Computed values

PET-OMat-S (machine-learned potential) predicts that In3FeIr4O14 (R-3m) (remark: doubtful: the cell and its end members may not have kept one structure) has an E_mix (ref. In₂Ir₂O₇ and Fe₂Ir₂O₇, both Fd-3m) of -7.684 meV atom⁻¹.